Q: What does HSE give for the neutral K vacancy (site 1 of 2) in K3Nb2O9Zr (P-3m1) (30-atom supercell)?
A: The mean density of states in a window of roughly ±0.4 eV centred on E_F is 0.393 states/eV per atom.

Q: What does GGA-PBEsol give for a Cr substitutional on Fe in skutterudite EuFe4Sb12 (substituted fraction x = 1/8) (remark: not the ground state; doubtful: the cells may be in different spin or electronic states, so their differences needn't come from the stated change)?
A: The volume change per atom is 1.314 %.

Q: What does LDA give for InPPt4 (P4/mmm)?
A: The mean density of states in a window of roughly ±0.4 eV centred on E_F is 0.325 states/eV per atom.

Task: estimate the GGA-PBEsol result for the (110) surface of W5Ir4Ni (P4/mmm) (5.8 Å film).
Answer: surface energy γ 3.72 J/m2

Task: estimate the HSE result for CS3Sc4 (I4/mmm).
Answer: bulk modulus B_0 113 GPa

Task: estimate the GGA-PBEsol result for the (10-10) surface of Cu2LiP2Yb (P-3m1) (d_slab = 13.6 Å).
Answer: surface energy γ 1.74 J/m2

Q: What does r²SCAN give for the neutral Al vacancy (site 2 of 2) in Al3Ba2 (P-1) (30-atom supercell)?
A: The average outward displacement of the defect's nearest neighbors is -0.023 Å and the maximum host-atom displacement Δr_max is 0.291 Å.

Task: estimate the r²SCAN result for neutral Ir on the Zn site in F6IrZn (R-3) (32 atoms per supercell, pure elements as reference).
Answer: energy of formation 3.94 eV